Simulation summary

Compound & Symmetry & System & Theory & Remark & Result \\
\hline
wurtzite AlN with Mg on 16.7% of the cation sites and Hf on 16.7% of the cation sites & - & (0001) film at +3% biaxial strain, one quasi-random Al32Mg8Hf8N48 cell, uniform polarization reversal through the layered hexagonal structure & r2SCAN+rVV10 & not checked against measurements & switching barrier 84.2 meV per formula unit; energy of the reversed state relative to the start, with the dopants left in place -6.0 meV per formula unit; spontaneous polarization (half the charge switched along c) 95.0 μC/cm² \\
(101) face of alpha-cristobalite SiO2 carrying 4.9 hydroxyls per square nanometre as single silanols & - & O atom (in C4H12NO3Si; bonded to O and C) of the adsorbed product of the step O-SiMe2(NMe2)* + O3 → O-SiMe(NMe2)(OOOMe)* (earlier: SiMe2(NMe2)2 binds at O-H and loses NMe2 as HNMe2), at a coverage of 0.61/nm² & r2SCAN on r2SCAN+rVV10 geometries & the product may have lower forms; less sure, as electrons probably drifted into a level that the hole pulls down & Bader charge of O (with the core hole, counting its charge) -0.28 e; adsorbate's gain of Bader electrons with the core hole (which overstates the charge transfer) 0.08 \\
Be and Hf co-doped wurtzite AlN (12.5% and 12.5% of cation sites, respectively) & - & zero stress, single Al36Be6Hf6N48 SQS, lowest-energy unconstrained switching path found, 48 f.u. reversed & PBEsol & not checked against measurements & switching barrier 60.2 meV per formula unit \\
the gas-phase abstraction Sc(Me-amd)3 + CH3 → Sc(CH3NC(CH2)NCH3)(Me-amd)2 + CH4 & - & Me-amd: N,N'-dimethylacetamidinate & r2SCAN-D4//ωB97X-D3(BJ) & the same calculation in ωB97M-V missed its lab check on activation energies & activation enthalpy at 298 K (from separated reactants, doublet path) 21.2 kJ/mol \\
Ru(0001) with one hcp-bound O atom per four top-layer Ru atoms (2×2 periodicity) & - & surface Ru atom (bonded to 9 Ru, and to Br and Ti of the adsorbate; 1.2 Å below the adsorbate-free surface's top heavy atom) beside intact adsorbed TiBr4, at a coverage of 0.99/nm² & r2SCAN+rVV10 & partly dissociated, with a bond stretched by over 18%; at best metastable, as a reacted form is lower; a bond of the surface opens & shortest bond length Ru-Ru 2.58 Å; longest bond length Ru-Ru 2.81 Å; bond length Ru-Br (to the adsorbate) 2.60 Å; bond length Ru-Ti (to the adsorbate) 3.04 Å \\
tetragonal lead titanate & - & Pt_Pb & HSE06 & spin-orbit coupling matters here, and is left out; less sure for a partly filled d or f shell; a charge may not be stable; the host's gap is unsure & transition level above valence band (+4/+1) 0.02 eV; transition level below conduction band (+4/+1) 3.10 eV \\
gaseous N,N'-dimethylacetamidine (HMe-amd) & - & C atom (bonded to 3 H and N; the lower in binding energy of 2 such), molecule in vacuo & CCSD(T) with a fixed core hole on r2SCAN+rVV10 geometries & - & core-level C 1s binding-energy shift (relative to C bonded to 4 H in gaseous CH4) 0.07 eV \\
interstitial O near the interface of amorphous Al2O3 on amorphous In3GaZn2O8 & - & 2.5 Å into the amorphous In3GaZn2O8 from interface 2, bonded to 1 Ga + 2 In + 1 Zn at charge +1, bonded to 3 In + 1 Zn at charge -2 & HSE06 & one site in one model; a metastable level; the glass itself may hold the carrier; not converged with the cell's size; this method missed its lab check & transition level above valence band of amorphous In3GaZn2O8 (-1/-2) 1.33 eV; transition level below conduction band of amorphous In3GaZn2O8 (-1/-2) 0.94 eV; transition level above valence band of amorphous Al2O3 (-1/-2) 1.82 eV; transition level below conduction band of amorphous Al2O3 (-1/-2) 3.62 eV \\
free-standing (-111) slab of monoclinic (P21/c) HfO2 with 6 cation layers & - & with 2 H2O taken up on each face, doped with 2 N for O and 1 O vacancy per 44 Å² cell, dopants in the middle layers & LDA on r2SCAN+rVV10 geometries & not checked against measurements & solution energy (taking up NH3 and giving off H2O) 3.243 eV per N \\
ZB gallium arsenide & - & Sn_As, q = +1, 2 unpaired spins, without phonon-carrier scattering & PBEsol (partly with r2SCAN force constants) + T-matrix and Boltzmann transport & the same calculation in r2SCAN missed its lab check on dopants that give free carriers; the defect's scattering is probably a little low; leaves out scattering by the defect's spin or reorientation; rough, as its electronic state depends on the k-points & lattice thermal conductivity at 300 K (1e17 defects/cm³) 35.9 W/(m K); lattice thermal conductivity at 300 K (1e18 defects/cm³) 35.4 W/(m K); lattice thermal conductivity at 300 K (1e19 defects/cm³) 32.1 W/(m K); lattice thermal conductivity at 300 K (1e20 defects/cm³) 21.4 W/(m K); lattice thermal conductivity at 300 K (1e21 defects/cm³) 9.62 W/(m K) \\
vanadium impurity at the CSL Σ5 (210)[001] symmetric tilt boundary in fcc copper & - & areal solute density 1/0.86 nm⁻² & RPBE & only its sign in r2SCAN was checked against measurements & Rice-Wang change in the work of separation per solute atom (negative if embrittling) (solute left where the cleavage finds it) 0.66 eV \\
polar Pca2₁ phase of Hf0.25Zr0.75O2 with 6.25 cat.% Ti & - & zero stress, single Zr23Hf7Ti2O64 SQS, homogeneous polarization switching via the tetragonal phase & r2SCAN+rVV10 & this method missed its lab check; real films switch at far lower fields & intrinsic coercive field from the path's steepest slope (forward) 9.9 MV/cm; intrinsic coercive field from the path's steepest slope (backward) 11.6 MV/cm \\
H-covered Si(001)-2×1 & - & gain peak (mostly the Si-H stretch of SiH bonded to two Si) in the infrared difference spectrum (after less before, reacting groups only, field normal to the surface, 20 cm-1 line width) of the step H* + H* → H2(g) (with both atoms from the first of two neighbouring top atoms that aren't dimerised (SiH-H and SiH-H); each site atom also has an outer H), 2.4 nm² cell & r2SCAN+rVV10 & not checked against measurements; the product may have lower forms & infrared intensity gained (per cell, as that of one line of the same height) 7.7 km/mol \\
amorphous In-Ga-Zn oxide (In:Ga:Zn = 1:4:1) & - & O atom (bonded to 1 In, 1 Ga and 2 Zn; 2.88 Å from the defect) at an O vacancy holding one H (charge -1; as H on metal; the missing O was bonded to 1 In, 1 Ga and 1 Zn; nearest metals Zn at 2.2 Å, Ga at 2.2 Å, In at 2.5 Å, Ga at 2.8 Å and Zn at 3.1 Å) & r2SCAN & not checked against measurements; a learned potential made the glass; it may ionize in a larger cell; metals trap two of the electrons, and in HSE06 such forms are almost never as stable as charge +1; without the cell's charged background, about 0.2 eV higher per unit of positive charge; with the core hole its sign may differ & initial-state O 1s binding-energy shift (relative to its element's mean in the defect-free film) -0.02 eV; initial-state O 1s binding-energy shift (relative to the same atom without the defect) 0.00 eV \\
CHCCHCHO_ads on platinum (111) & - & - & rev-vdW-DF2 & - & shortest bond from adsorbate C to surface Pt 1.99 Å; shortest bond from adsorbate O to surface Pt 2.12 Å; longest C-H bond length within the adsorbate 1.11 Å; longest C-C bond length within the adsorbate 1.46 Å; C-O bond length within the adsorbate 1.29 Å \\
substitutional Mo (on Si) at the (131) twin interface in Strukturbericht C54 TiSi2 & - & 1.37 solute atoms per nm², with a the shortest axis and c the longest & RPBE & not checked against measurements & segregation energy from the same sort of site in bulk TiSi2 (negative if bound) (most stable site) -0.97 eV \\
Ge on Si's site near the interface of SiO2 on Si0.75Ge0.25(110) strained to Si & - & 1.1 Å into the amorphous SiO2 from interface 1, at a site bonded to 4 O, Fermi level at the VBM of Si0.75Ge0.25, against Ge and Si & r2SCAN & one site in one model; not checked against measurements & formation energy (charge 0) 3.77 eV \\
cubic Rh (rhodium) & Fm-3m & randomly distributed Ge_Rh substitutional defects, c = 5.8/100 per lattice site & PBEsol & - & density of states at the Fermi level 1.2 states/(eV atom) \\
Ge-H oxidation of GeH(GeH3)(OH)-H (Ge cluster model) by H2O2(aq) & - & 1 M etchant, +3 explicit H2O, multi-step oxidation & PBE0-D3(BJ)/SMD//B3LYP-D4 & this method missed its lab check; ωB97M-V's barriers for Ge and SiGe are far above those from measured etch rates & Gibbs energy barrier at 25 °C (largest rise from the reactants or any minimum reached first) 143.4 kJ/mol; log10 of the Eyring rate per bond in s⁻¹ (25 °C, 1 mol/L of etchant) -12.3 \\
oxygen vacancy (V_O) in amorphous indium gallium oxide with In:Ga = 3:1 & - & - & HISS + transition-state theory with r2SCAN prefactors & a learned potential made the glass; not checked against measurements & standard deviation over samples of the activation energy of the defect's diffusivity (charge +2, 100 to 400 °C) 0.26 eV \\
gaseous Hf(OSiH2OSiH2(cyclo[CHCHCHCHCH]))CpCl2 & - & - & ωB97X-D3(BJ) & - & dipole moment 3.92 D \\
the gas-phase protolysis Ru(OH)Cl(CO)3 + H2O → Ru(OH)2(CO)3 + HCl & - & - & collision-limit rate theory on PBE0-D3(BJ)//ωB97X-D3(BJ) & the same calculation in ωB97M-V missed its lab check on rates; no saddle was found, and the real rate may be far lower & log10 of an upper bound on the rate constant in cm³ molecule⁻¹ s⁻¹ (100 °C, high-pressure limit) -22.0; log10 of an upper bound on the rate constant in cm³ molecule⁻¹ s⁻¹ (200 °C, high-pressure limit) -19.3; log10 of an upper bound on the rate constant in cm³ molecule⁻¹ s⁻¹ (300 °C, high-pressure limit) -17.5; log10 of an upper bound on the rate constant in cm³ molecule⁻¹ s⁻¹ (400 °C, high-pressure limit) -16.2 \\
clean InP(110) surface after uptake of 12.2 Br atoms/nm² & - & reaction HBr(g) → Br(surface) + 1/2 H2(g), A = 1.47 nm² per surface cell & HSE06//r2SCAN+rVV10 & r2SCAN+rVV10 missed its lab check on metals; a rebuilt layer, which a real surface needn't reach & mean reaction energy (from zero up to this coverage) -0.62 eV \\
InF3(01-12) & - & ligand transfer F* + SiBr4 → Br* + SiFBr3, which hands Br to a top In atom (originally bonded to 6 F), 1.17 nm² cell & r2SCAN+rVV10 & - & zero-point correction to the activation barrier (from the adsorbed state) -0.01 eV; zero-point correction to the transition-state energy (relative to the separated reactants) 0.00 eV; zero-point correction to the adsorption energy before reaction 0.01 eV; zero-point correction to the reaction energy (from the separated reactants to the separated products) 0.01 eV \\